PBEsol gives AlCd2AgTe4 (I-42m) a θD from elastic constants of 175.2 K. PET-OMat-S (machine-learned potential) predicts that TiLiPO (Pmma) has a θD from elastic constants of 425.3 K. PBEsol gives LaRuSnSi (P21/m) a θD from elastic constants of 321.7 K. PBEsol predicts that Sb2S3 (P21/m) has a θD from elastic constants of 213.7 K. Measurements on Sb2S3 (phase not stated) find a Debye temperature of 310 K (80 K). PBEsol gives SnFeLaBaO6 (Pc) (remark: not the ground state) a θD from elastic constants of 443.3 K. PBEsol gives ZnMnF4 (P-1) (remark: not the ground state) a θD from elastic constants of 361.7 K. PBEsol gives RhNi3Nb4 (Pmmm) a θD from elastic constants of 359.8 K. PBEsol gives niobium gallium carbide (Nb2GaC) (R3m) a θD from elastic constants of 533.6 K. PBEsol gives Pt4ZrHfTi2La2 (C222) (on the lattice of La2Sc2HfZrPt4) a θD from elastic constants of 220.0 K. r2SCAN gives PbMn3 (Pm-3m) (remark: not the ground state; doubtful) a θD from elastic constants of 224.2 K. PET-OMat-S (machine-learned potential) gives Ga5NAs3Sb (R3m) a θD from elastic constants of 202.8 K. SOGGA11 predicts that In3GaP3Sb (Amm2) has a θD from elastic constants of 229.0 K. r2SCAN predicts that PtIr2Zr (P4/mmm) has a θD from elastic constants of 398.8 K. PBEsol gives TiPtMo (Cmmm) a θD from elastic constants of 316.4 K. PBEsol gives PbBaPCl (R3m) a θD from elastic constants of 164.3 K. PBEsol predicts that Al2MgTe4 (Ama2) has a θD from elastic constants of 189.9 K. HSE12+SOC gives AlHg2LiSe4 (I-4) a θD from elastic constants of 199.8 K. PBEsol gives Ga2TaSbO8 (Cmmm) (at 6 GPa) a θD from elastic constants of 561.4 K. r2SCAN predicts that Cu2CdI4 (I-42m) has a θD from elastic constants of 140.1 K. r2SCAN+rVV10 gives Ge3SeTe2 (P3m1) a θD from elastic constants of 237.7 K. MEAM (force field) predicts that Ni7Pt5 (Pmmm) has a θD from elastic constants of 322.2 K. PBEsol gives GaCo2YCa (Imm2) a θD from elastic constants of 319.0 K. PBEsol gives Al4Cu2Ru (Cmmm) a θD from elastic constants of 519.6 K. r2SCAN gives AlCd2CuTe4 (I-42m) a θD from elastic constants of 196.0 K. r2SCAN predicts that AlLiCu4 (C2/m) has a θD from elastic constants of 380.0 K. PBEsol predicts that RbK2Cu3As2 (R-3m) has a θD from elastic constants of 209.9 K. r2SCAN gives Ir2Ru3Sc6 (Immm) a θD from elastic constants of 313.0 K. PBEsol predicts that CsCl-type neptunium monoselenide has a θD from elastic constants of 240.3 K. MACE-MPA-0 (machine-learned potential) predicts that hexagonal close-packed elemental tin has a θD from elastic constants of 90.61 K. In the lab, Sn (white, I41/amd) shows a Debye temperature of 195 K (calorimetric, low-temperature limit). r2SCAN predicts that TaPd3 (Pmmn) (on the lattice of TaNi3) has a θD from elastic constants of 481.9 K. PBEsol gives Sc2NAs (R-3m) a θD from elastic constants of 441.4 K. PBEsol predicts that Ni7PtCuRu3 (Pmmm) has a θD from elastic constants of 437.2 K.